CaGa2Sb2 (P6_3/mmc, No. 194) by r²SCAN+rVV10 -> interband transition threshold 1.07 eV, solar absorptance of an opaque sample 57 %, daylight transmittance of a 10 nm film 24 %, hyperbolic window width 0.00 eV, average interband ε₂ between 800 and 2500 nm 1.1
Ca2Ir2InAl3 (Cm, No. 8) by r2SCAN meta-GGA -> bare conduction-electron plasma energy Ep 4.49 eV, minimum unscreened plasma energy over polarizations 2.47 eV, first (lowest) plasmon energy 13.87 eV, plasmonic quality factor −ε1/ε2 at 633 nm 0.73, solar absorptance of an opaque sample 41 %, daylight transmittance of a 10 nm film 42 %
LaCo4Ga8 (I4/mmm, No. 139) by r²SCAN + SOC -> μ₀M_spin 0.32 T
ZrTiCo2Sb2 (Pm, No. 6), 121Sb Mössbauer spectrum by r2SCAN meta-GGA -> site-averaged isomer shift δIS (rel. to InSb) 2.90 mm/s
Li4ZrTiO6 (C2, No. 5) by r2SCAN meta-GGA -> average Bader charge of Li 0.90 e, average Bader charge of Zr 2.59 e, average Bader charge of Ti 2.29 e, average Bader charge of O -1.42 e
Tl2Pb3ZrSe6 (C2/m, No. 12) by r²SCAN+rVV10 -> energy above the hull (EAH) 42 meV per atom, atomization energy per atom 3.84 eV per atom, theoretical density 7.74 g/cm³, formation enthalpy with spin-orbit coupling -0.752 eV per atom
Zr4GaC2S (P-6m2, No. 187) by r2SCAN meta-GGA -> interband contribution to ε2 at 0.5 eV 41, interband contribution to ε2 at 0.75 eV 33, interband contribution to ε2 at 1 eV 31, interband contribution to ε2 at 1.25 eV 28, interband contribution to ε2 at 1.5 eV 21, interband contribution to ε2 at 2 eV 14
YSc2Te4 (C2/m, No. 12) by r²SCAN+rVV10 -> elastic stiffness C44 25.6 GPa, elastic stiffness C55 28.4 GPa, elastic stiffness C66 30.0 GPa, elastic stiffness C15 -2.5 GPa, elastic stiffness C25 1.6 GPa, elastic stiffness C35 6.9 GPa
GdY2Pd3In3 (Amm2, No. 38) by r2SCAN meta-GGA -> average Bader volume per Gd atom 18.2 Å³, average Bader volume per Y atom 16.1 Å³, average Bader volume per Pd atom 25.1 Å³, average Bader volume per In atom 23.8 Å³
ScWRh6 (P4/mmm, No. 123) by r2SCAN meta-GGA -> CIE 1976 lightness 85, redness (a*) 0.00, yellowness (b*) 4, C* 4
ScHfS3 (P2_1/m, No. 11) by r2SCAN meta-GGA -> electron occupation of the 3d subshell per scandium atom 1.8, electron occupation of the 5d subshell per hafnium atom 2.8, electron occupation of the 3p subshell per sulfur atom 4.7, sulfur 3p band centre (filled states only, Fermi level at zero) -4.40 eV
C16H12N2 (P2_1/c, No. 14) by r²SCAN+rVV10 shifted to the HSE06 gap -> RI (long-wavelength limit) 1.83, ion-clamped dielectric constant 3.33, optical constant n at 589 nm 1.89, birefringence Δn at long wavelengths 0.547, optical anisotropy Δn (589 nm) 0.626, Abbe number Vd 18
BaPt3In2 (P6/mmm, No. 191) by r2SCAN meta-GGA -> CIE 1976 lightness 84, redness (a*) -2, yellowness (b*) 14, C* 14
Ca3AlSb3 (Pnma) by r²SCAN+rVV10 -> energy above the hull (EAH) 0.0 meV per atom, atomization energy per atom 3.70 eV per atom, theoretical density 4.15 g/cm³, formation enthalpy with spin-orbit coupling -1.020 eV per atom; vs experiment: density 4.14 g/cm³ (orthorhombic, calculated from X-ray cell)
Ta4W3Cr (P4/mmm, No. 123) by r2SCAN meta-GGA -> average Bader volume per Ta atom 15.1 Å³, average Bader volume per W atom 18.8 Å³, average Bader volume per Cr atom 13.8 Å³
Rh2FeGa (P4/mmm) by r2SCAN meta-GGA -> CIE 1976 lightness 80, redness (a*) 2, yellowness (b*) -1, C* 2
C8H24N7Ta (C2/m, No. 12) by r²SCAN+rVV10 shifted to the HSE06 gap -> energy at which direct absorption first reaches 1 per micrometre 3.10 eV, theoretical absorption onset energy minus bandgap 0.02 eV, energy at which direct absorption first reaches 10 per micrometre 3.95 eV, α_direct at λ = 589 nm 0.00 per μm, ideal solar cell efficiency η (thickness L = 0.5 μm, direct absorption) 2.3 %
LaPtZn3 (Cmcm, No. 63) by r2SCAN meta-GGA -> absorption cross section per unit volume of a small sphere in water from 400 to 700 nm 22 μm²/μm³, absorption cross section per unit volume of a small sphere in water from 700 to 1350 nm 4.5 μm²/μm³
C16H13N3S (P-1) by r²SCAN+rVV10 -> me* 5.10 m₀
Mg6Ir2Pd (P-3m1, No. 164) by r2SCAN meta-GGA -> electronic DOS at the Fermi energy 0.22 per eV per atom
AlPTe4 (P-42c) by r²SCAN+rVV10 -> ratio of bulk modulus to shear modulus 2.37, longitudinal elastic wave velocity (vl) 2.52 km/s, transverse speed of sound 1.31 km/s, average elastic wave velocity vm 1.46 km/s, Debye temperature θD 134 K, minimum lattice thermal conductivity 0.27 W/(m·K)
Bi4Ru2O11 (P-1, No. 2) by r2SCAN meta-GGA -> net spin moment 0.00 μ_B/atom
Mg12ZnGa3 (P4/mmm, No. 123) by r2SCAN meta-GGA -> real dielectric function ε1(633 nm) -29, ε2 at 633 nm 17
ZrTi3N4 (Pm-3m, No. 221) by r2SCAN meta-GGA -> intraband plasma frequency 7.47 eV, RMS Fermi velocity 7.19 ×10⁵ m/s, ρ0λ product 6.46 ×10⁻¹⁶ Ω m²